compound  case  functional  remark  result
ZrCl4 adsorbed on the amorphous HfO2 surface carrying 6.7 OH per square nanometre  molecular adsorption, coverage 0.84 nm⁻²  RPA+rSE@PBEsol//r2SCAN+rVV10  not checked against measurements; one small patch, and a learned potential made the glass; a bond of the surface opens  adsorption energy, defined as E(adsorbate/surface) − E(surface) − E(free adsorbate) -2.87 eV
NH3 on monoclinic ZrO2(001) after fluorination to 7.5 bridging F per square nanometre  molecular adsorption, coverage 0.93 nm⁻²  ωB97M-V//r2SCAN+rVV10  not checked against measurements  adsorption energy, defined as E(adsorbate/surface) − E(surface) − E(free adsorbate) -1.48 eV
AlEt2Cl adsorbed on hydroxylated α-Al2O3(0001), with 15.3 bridging OH per nm²  molecular adsorption, coverage 0.73 nm⁻²  ωB97M-V//r2SCAN+rVV10  not checked against measurements; counts from the monomer, though the vapour can be largely dimers  adsorption energy, defined as E(adsorbate/surface) − E(surface) − E(free adsorbate) -2.07 eV
Al(iBu)3 adsorbed on α-cristobalite SiO2(101) with 4.9 single silanols per nm²  coverage 0.61 per nm², intact  r2SCAN+rVV10  this method missed its lab check  adsorption energy, defined as E(adsorbate/surface) − E(surface) − E(free adsorbate) -1.45 eV
Pt(MeCp)Me3 adsorbed on Ru(0001), with a full layer of H in fcc hollows  coverage 0.99 per nm², intact  r2SCAN+rVV10  not checked against measurements  adsorption energy, defined as E(adsorbate/surface) − E(surface) − E(free adsorbate) -0.73 eV
Rh(CH2CHCH2)3(ads) on CH2CHCH2-precovered Rh(111) with a CH2CHCH2 areal density of 1.9 × 10^14 cm⁻²  slab area 1.57 × 10⁻¹⁴ cm² per cell  optB88-vdW//rev-vdW-DF2  the same calculation in rev-vdW-DF2 missed its lab check on clean surfaces  energy of adsorption (negative = exothermic) -1.21 eV
CHF3 adsorption on Ge(100)-2×1 with a single Cl on each atom of every dimer  molecular adsorption, coverage 0.78 nm⁻²  HSE06-D3//r2SCAN+rVV10  not checked against measurements  adsorption energy, defined as E(adsorbate/surface) − E(surface) − E(free adsorbate) -0.15 eV
MoOI3 adsorbed on Mo(110) precovered with 8.0 O per nm²  1.12 nm² cell  RPBE//rev-vdW-DF2  the same calculation in rev-vdW-DF2 missed its lab check on clean surfaces; the layer rearranges into a higher form than its reference, and a lower one may exist  energy of adsorption (negative = exothermic) -1.94 eV
NF3 on the 2×1 Si(100) surface, each dimer half NH2- and half H-terminated, with the NH2 ends all on one side of the row  molecular adsorption, coverage 0.85 nm⁻²  ωB97M-V//r2SCAN+rVV10  not checked against measurements; at best metastable, as a reacted form is lower in r2SCAN+rVV10  adsorption energy, defined as E(adsorbate/surface) − E(surface) − E(free adsorbate) -0.18 eV
Al(iPr-amd)(CH3)2 adsorbed on Al/Ni-terminated NiAl(110)  iPr-amd: N,N'-diisopropylacetamidinate  optB88-vdW//rev-vdW-DF2  the same calculation in rev-vdW-DF2 missed its lab check  energy of adsorption (negative = exothermic) -1.03 eV; formation energy referenced to solid Al and gas-phase CH4, NH3 and H2 5.33 eV
adsorbed CO2 on Si-terminated Mo3Si(110)  -  RPBE//rev-vdW-DF2  the same calculation in rev-vdW-DF2 missed its lab check  energy of adsorption (negative = exothermic) 0.41 eV; ΔEf (vs. H2O(g), CH4(g), H2(g)) 2.43 eV
EtSH adsorbed on amorphous Si3N4 with 4.3 NH2 and 4.3 NH per nm²  molecular adsorption, coverage 0.86 nm⁻²  RPA@PBEsol//r2SCAN+rVV10  not checked against measurements; one small patch, and a learned potential made the glass; the surface is metastable, as it has a lower form  adsorption energy, defined as E(adsorbate/surface) − E(surface) − E(free adsorbate) -0.45 eV